DFT results

## Sr3O2(AsO4) [Cmc2_1]
r2SCAN results
calculated VBM–CBM gap: 1.42 eV